With PBEsol, we obtain for antipolar orthorhombic Pbca Hf0.5Zr0.5O2 with a barium cation fraction of 3.12% and a compensating oxygen-vacancy concentration of 1.56% of O sites (εxx = εyy = +2% referred to the polar phase's (001) plane, this phase's own lowest-energy orientation, one SQS realization, Zr16Hf15BaO63) (remark: not checked against measurements) an energy relative to the polar Pca21 film of -27.3 meV per formula unit.
With r²SCAN+rVV10, we obtain for a bilayer of H-WSTe (S-W-Te from the bottom) in AbA CbC stacking (sites labeled bottom to top, uppercase for anions and lowercase for cations) (remark: rough, as the gap is nearly or fully closed) an interlayer spacing between the facing atomic planes of 3.444 Å, an interlayer shear mode of rigid layers of 9.6 cm-1 and an interlayer breathing mode of rigid layers of 23.3 cm-1.
Calculations on a surface Hf atom (bonded to 4 F and 4 O, and to N of the adsorbate; 2.5 Å below the adsorbate-free surface's top heavy atom) beside intact adsorbed benzotriazole on fluorinated monoclinic HfO2(-111), with 18.3 F per nm² (coverage 0.76 per nm²) with HSE06 ΔSCF on r²SCAN+rVV10 geometries (remark: its lab check passed, but had no case like this; the surface is metastable, as it has a lower form; its calibration, in a metal, may not carry over; a bond of the surface opens; less sure for a transition metal in a compound) yield a core-level Hf 4f7/2 binding energy (from the vacuum level of the adsorbate-free surface, calibrated to one measured line) of 24.99 eV.
With r²SCAN+rVV10, we obtain for a surface Zn atom (bonded to 3 O; 1.3 Å below the adsorbate-free surface's top heavy atom) beside reacted AlEt3 (split into C4H10Al (on O) and C2H5 (on Zn)) on hydroxylated wurtzite ZnO(0001), with 5.6 bridging OH per nm² (coverage 0.92 per nm²) (remark: the slab has an unscreened polarization field; other products may be lower) a shortest bond length Zn-O of 1.94 Å and a longest bond length Zn-O of 1.96 Å.
Calculations on the reaction Co(EtCp)* → Co(cyclo[C(CHCH3)CHCHCHCH])* + H* on Co/Si-terminated CoSi2(110) with harmonic transition-state theory on r²SCAN+rVV10//rev-vdW-DF2 (remark: the same calculation in rev-vdW-DF2 missed its lab check on barriers) yield a log10 of the forward rate constant in s⁻¹ (200 °C) of 6.6, a log10 of the forward rate constant in s⁻¹ (300 °C) of 7.6 and a log10 of the forward rate constant in s⁻¹ (400 °C) of 8.4.
Calculations on an O vacancy holding one H in amorphous In-La oxide (In:La = 5:1) (mean over sites) with DD-PBE0 + transition-state theory with r²SCAN prefactors (remark: a learned potential made the glass; not checked against measurements; in r2SCAN it would probably ionise first at some sites) yield a log10 of the lowest-barrier hop's rate per second (charge +1, H moves among the metals, at 100 °C) of -17.3, a log10 of the lowest-barrier hop's rate per second (charge +1, H moves among the metals, at 250 °C) of -8.5 and a log10 of the lowest-barrier hop's rate per second (charge +1, H moves among the metals, at 400 °C) of -3.6.
Calculations on a Ga atom (bonded to 4 O; 3.76 Å from the defect) at an O vacancy holding one H (charge +1; as H on metal; the missing O was bonded to 2 Ga and 1 Zn; nearest metals Ga at 1.7 Å, Ga at 2.2 Å, Zn at 2.7 Å, Ga at 2.9 Å and Ga at 3.5 Å) in amorphous indium gallium zinc oxide with an atomic ratio of In:Ga:Zn = 1:4:1 with r²SCAN (remark: not checked against measurements; a learned potential made the glass; without the cell's charged background, about 0.2 eV higher per unit of positive charge; with the core hole its sign may differ) yield an initial-state Ga 1s binding-energy shift (relative to its element's mean in the defect-free film) of 0.20 eV and an initial-state Ga 1s binding-energy shift (relative to the same atom without the defect) of 0.03 eV.
Calculations on Nb(110) slab, initially bare, with I surface coverage of 9.8 atoms per square nanometre (simulation cell with a 0.92 nm² cross-section parallel to the surface) with r²SCAN+rVV10 (remark: a rebuilt layer, which a real surface needn't reach; this method missed its lab check on level shifts) yield a work function of 5.17 eV and a change in work function from the unmodified surface of 0.48 eV.
With LAK ΔSCF on r²SCAN geometries, we obtain for a Ga atom (with a share of the trapped electrons; neighbours O at 1.84, 1.86 and 1.92 Å; nearest metal Ga at 2.42 Å; 2.21 Å from the defect) at an O vacancy (charge 0; the missing O was bonded to 3 Ga; nearest metals Ga at 1.7 Å, Ga at 2.2 Å, Ga at 2.2 Å, Ga at 3.4 Å and Ga at 3.5 Å) in amorphous In-Ga oxide (In:Ga = 1:5) (remark: not checked against measurements; a learned potential made the glass; includes a lasting rearrangement of the glass) a core-level Ga 2p binding-energy shift (relative to its element's mean in the defect-free film) of -0.86 eV.
Calculations on RuCp2 adsorbed on bare tetragonal SrTiO3(001), SrO-ended (coverage 0.83 per nm², intact) with r²SCAN+rVV10 (remark: the real surface's reconstruction is left out) yield a deformation energy of the surface of 0.03 eV, a deformation energy of the adsorbate of 0.03 eV, an interaction energy of the deformed adsorbate and surface of -1.05 eV and a nonlocal dispersion term of the adsorption energy of -0.44 eV.
Calculations on a Be dopant on a Zr site (BeZr) in zirconium(III) nitride (ZrN) (space group #225) with RPBE on r²SCAN geometries (remark: not checked against measurements) yield a solution energy (against bulk Be and bulk Zr) of 2.74 eV.
With G0W0@ωB97X-D3(BJ)//ωB97X-D3(BJ), we obtain for gaseous Co(NH2)(cod) (name: amido(1,5-cyclooctadiene)cobalt) (remark: not checked against measurements) a binding energy of occupied level 19 (counted from the highest, with levels of like energy grouped) of 12.0 eV, a binding energy of occupied level 20 (counted from the highest, with levels of like energy grouped) of 12.3 eV, a binding energy of occupied level 21 (counted from the highest, with levels of like energy grouped) of 12.5 eV, a binding energy of occupied level 22 (counted from the highest, with levels of like energy grouped) of 12.8 eV, a binding energy of occupied level 23 (counted from the highest, with levels of like energy grouped) of 13.1 eV and a binding energy of occupied level 24 (counted from the highest, with levels of like energy grouped) of 13.1 eV.
Calculations on diffusion of interstitial La in C-type yttrium sesquioxide (path: the lowest for long-range travel, charge +3) with HSE06 (remark: not checked against measurements) yield a migration barrier of 1.92 eV, a migration volume (positive if pressure raises the barrier) of 7.1 Å³, a slope of the migration barrier with tensile biaxial strain in the (001) plane (minimum over orientations) of -188 meV/%, a slope of the migration barrier with tensile biaxial strain in the (001) plane (maximum over orientations) of 4 meV/%, a slope of the migration barrier with tensile strain under uniaxial stress along [110] (minimum over orientations) of -102 meV/% and a slope of the migration barrier with tensile strain under uniaxial stress along [110] (maximum over orientations) of 23 meV/%.
With rev-vdW-DF2//r²SCAN+rVV10, we obtain for the reaction N-H* + Ti(C5Me5)(OMe)3 → N-Ti(C5Me5)(OMe)2* + MeOH (first ligand exchange) on β-Si3N4(0001) (NH2: 6.0/nm², NH: 6.0/nm²) (calculated in a cell of 1.50 square nanometers) (remark: not checked against measurements) an adsorption energy before reaction (negative if bound) of -0.81 eV, a reaction energy (from the separated reactants to the separated products) of 0.24 eV, a reaction energy (from the separated reactants to the adsorbed products, before desorption) of -0.22 eV and a desorption energy of the gaseous product of 0.46 eV.
With r²SCAN on r²SCAN+rVV10 geometries, we obtain for an F atom (bonded to Cl) of intact adsorbed ClF3 on bare (-111) surface of monoclinic ZrO2 (adsorption density 0.75 nm⁻²) (remark: at best metastable, as a reacted form is lower) a Bader charge of F (ground state) of -0.45 e.
With DD-PBE0 on HSE06 geometries, we obtain for a Te–O defect pair (Te_Si–O_i) in elemental silicon (Si) (charge +1, spin 1/2, about Cs symmetry, nucleus: O with 2 Si at 1.60 to 1.63 Å, part of the defect, 4.02 Å from the atom with the most spin) (remark: probably depends on the cell's size) an isotropic ¹⁷O hyperfine coupling a of 0.02 MHz, an axial ¹⁷O hyperfine coupling b (A∥ = a + 2b) of -0.60 MHz, a quadrupole coupling eQVzz/h of ¹⁷O of -5.13 MHz and a net spin on the atom (in its Voronoi cell) of 0.005 electrons.